Within r2SCAN+rVV10//rev-vdW-DF2, the reaction SiFI2* → SiFI* + I* on Si-terminated C49-TiSi2(021) (axes a < c < b) (remark: the same calculation in rev-vdW-DF2 missed its lab check; no saddle, as the path falls straight to the products) is found to have a barrier along the proposed path, relative to the adsorbed reactant of 0.20 eV.